First-principles data

Q: What does PBEsol give for Sn₂La₃Ca₃ (Pmmm, orthorhombic) ((001) in-plane biaxial strain of -1.5%)?
A: The DOS within ~0.2 eV of EF is 0.995 states/eV per atom, the strain energy Es is 4.172 meV/atom and the average in-plane stress (tensile positive) is -1.374 GPa.